Calculated properties

When amorphous Ti36Si54C10 (melt-quenched) is calculated with r2SCAN on PBEsol geometries (remark: some light atoms bonded to each other; a learned potential made the glass), the DOS at E_F is 0.46 states/(eV atom).
We ran DD-r2SCAN on a pair made of strontium incorporated on the hafnium sublattice and carbon incorporated on the oxygen sublattice in orthorhombic HfO2 (Pca2_1, No. 29) (ground-state structure at each charge state q) (remark: the supercell may bias an open shell's anisotropy; not checked against measurements) and found that its lowest eigenvalue of the elastic dipole tensor in charge state +1, with the Fermi level at the VBM (positive for lattice expansion) is 16.0 eV, its second-largest principal value of the elastic dipole tensor P_ij at q = +1 with the Fermi level at the valence band edge (positive sign for expansion) is 20.4 eV and its most positive principal value of the elastic dipole tensor for charge state +1, Fermi level pinned at the VBM (positive for an expansive defect) is 29.8 eV.
When the band of the antisymmetric C-H stretch of CH3 bonded to N (2 modes per cell) at the reacting site after the step NMe2* → NMe* + CH3* (earlier: NMe2 is adsorbed alone) on bare Mo(110) (1.1 nm² cell) is calculated with r2SCAN+rVV10 (remark: the product may have lower forms), the average bond length for the stretching mode is 1.096 Å and the longitudinal Cartesian force constant between the bonded atoms is 28.9 eV/Å².
When a pair made of silicon incorporated on the yttrium sublattice and calcium incorporated on the yttrium sublattice in C-type Y2O3 (charge -1, spin 1/2, on the Y site with 6 O at a mean 2.28 Å and the Y site with 6 O at a mean 2.28 Å, about C1 symmetry, nucleus: Ca with 6 O at 2.27 to 2.71 Å, part of the defect, 6.62 Å from the atom with the most spin) is calculated with DD-PBE0 on HSE06 geometries (remark: this charge is never the stable one; the isotropic part lacks core polarization), the a_iso for calcium-43 is -0.34 MHz and the anisotropic ⁴³Ca hyperfine constant b (A∥ = a + 2b) is -0.02 MHz.
When the aqueous cleavage of the Sn-O bond of Sn(OH)3-OSn(OH)3 (a cluster model of SnO2) by water (3 further explicit waters, in pure water, hydrolysis) is calculated with ωB97M-V/C-PCM//B3LYP-D4 (remark: this method missed its lab check; includes the metal's uptake of water; the metal may hold too few waters; forms with a further bridge, which can be much lower, were left out), the ΔG of the reactant complex vs. separated reactants (25 °C) is -103.5 kJ mol⁻¹, the relative Gibbs free energy of the Sn–O cleavage TS at 25 °C (separated reactants = 0) is -55.4 kJ mol⁻¹ and the Gibbs free energy of the product complex relative to the separated reactants at 25 °C is -60.8 kJ mol⁻¹.
When a Ru atom (bonded to H and 6 C, and to 4 Cu of the surface) of intact adsorbed Ru(EtCp)2 on clean Cu(100) (at a coverage of 0.99/nm²) is calculated with r2SCAN ΔSCF on r2SCAN+rVV10 geometries (remark: not checked against measurements; partly dissociated, with a bond stretched by over 18%; less sure for a transition metal in a compound), the core-level Ru 3d5/2 binding-energy shift (relative to Ru bonded to 10 C in gaseous Ru(EtCp)2, after adding the adsorbate-free surface's work function) is -1.25 eV, the initial-state part of the Ru 3d5/2 shift (relative to Ru bonded to 10 C in gaseous Ru(EtCp)2, after adding the adsorbate-free surface's work function) is 1.66 eV and the final-state (screening) part of the Ru 3d5/2 shift (relative to Ru bonded to 10 C in gaseous Ru(EtCp)2, after adding the adsorbate-free surface's work function) is -2.91 eV.
We ran B2GP-PLYP-D3(BJ)//ωB97X-D3(BJ) on the gas-phase dissociative electron attachment e⁻ + VO(OEt)3 → V(OEt)3⁻ + O (remark: not checked against measurements) and found that its 0 K thermochemical limit for the reaction is 6.29 eV.
When Al on Si's site next to interstitial F in 4H-SiC (P63mc) (4H polytype, charge -1, spin 1/2, on the hexagonal site of Si, about C1 symmetry, nucleus: Si with 1 F at 1.83 Å and 4 C at 1.90 to 1.93 Å, 1.9 Å from the atom with the most spin) is calculated with DD-PBE0 on HSE06 geometries (remark: this charge is never the stable one; the isotropic part lacks core polarization), the ²⁹Si isotropic hf coupling (A_xx + A_yy + A_zz)/3 is 19.3 MHz and the axial spin-dipolar term b of the ²⁹Si A-tensor (A∥ = a_iso + 2b) is 0.75 MHz.
We ran r2SCAN meta-GGA on an O atom (bonded to 3 Ga; 2.72 Å from the defect) at an O vacancy holding one H (charge -1; as H on metal; the missing O was bonded to 3 Ga; nearest metals Ga at 1.7 Å, Ga at 1.9 Å, Ga at 2.1 Å, Ga at 3.1 Å and Ga at 3.3 Å) in amorphous Ga2O3 (remark: not checked against measurements; a learned potential made the glass; metals trap two of the electrons; includes a lasting rearrangement of the glass; without the cell's charged background, about 0.2 eV higher per unit of positive charge; with the core hole its sign may differ) and found that its initial-state O 1s core-level binding energy shift relative to the O average in the defect-free film is 0.22 eV and its change in the atom's initial-state O 1s binding energy on introducing the defect is -0.17 eV.
When an extra Re atom in amorphous Ti47N33O20 (relaxed from the largest voids, mean over sites) is calculated with RPBE on r2SCAN geometries (remark: not checked against measurements; a learned potential made the glass), the E_sol (ref. bulk Re) is 2.32 eV.
When the recoil ejection of F from the surface of fluorinated alpha-Al2O3 (0001) bearing 5.1 on-top F/nm² and 5.1 bridge-bonded F/nm² (F bonded to 3 Al atoms of the slab and 2.33 Å lower than the highest atom, initial velocity along the outward normal, 1.37 nm² supercell, T = 0 K) is calculated with r2SCAN meta-GGA (remark: not checked against measurements), the single-point removal energy of neutral F with no geometry optimization is 7.90 eV.
When a Zn atom (bonded to 4 O; to 5 O without the defect; 3.94 Å from the defect) at interstitial H (charge +1; as a hydroxyl; nearest metals Ga at 2.4 Å, Zn at 2.5 Å, Zn at 2.5 Å, Zn at 2.7 Å and Zn at 2.7 Å) in amorphous Ga-Zn-O with Ga:Zn = 1:2 is calculated with LAK on r2SCAN geometries (remark: such values missed their lab check; a learned potential made the glass; includes a lasting rearrangement of the glass), the C_Q(⁶⁷Zn) is -15.7 MHz.